{"compound": "InGaZnO4 in a low-density amorphous state at 5.53 g/cm³", "system": "Ga atom (bonded to 4 O; 3.91 Å from the defect) at an O vacancy (charge +2; the missing O was bonded to 2 In and 1 Ga; nearest metals In at 2.1 Å, In at 2.5 Å, Ga at 2.6 Å, Ga at 3.2 Å and Zn at 3.6 Å)", "method": "HSE06 on r²SCAN geometries", "remark": "such values missed their lab check; a learned potential made the glass; includes a lasting rearrangement of the glass", "NQCC C_Q for Ga-71 [MHz]": -25.3}